DFT-LDA gives the (110) surface of MgBeSe2 (I-42d) (8.0 Å film) (remark: doubtful: it includes the strain energy of another functional's geometry) a surface energy σ of 0.6 J/m².
r2SCAN+rVV10 predicts that substitutional I on the S site (site 1 of 4) in 6R-TaS2 (#160) (2.78% I doping) has a cell length a of 3.356 Å, a lattice parameter c of 36.44 Å, an average bond length at the dopant site (3 nearest neighbors) of 2.898 Å and a per-atom volume change ΔV/V0 of 1.998 %.
r2SCAN meta-GGA predicts that substitutional P on the As site in Sc4SiAsS2 (#10) (site fraction 1/4) has a cell length a of 6.544 Å, a b of 3.768 Å, a lattice parameter c of 6.574 Å, an average bond length at the dopant site (6 nearest neighbors) of 2.632 Å and a per-atom volume change ΔV/V0 of -0.535 %.
HSE06 hybrid DFT predicts that Mg2Cd4Hg2AsTe7 (#1) (two solute atoms far from each other) (remark: doubtful: it includes the strain energy of another functional's geometry) has a defect pairing energy (negative when pairing is favourable) of -0.106 eV.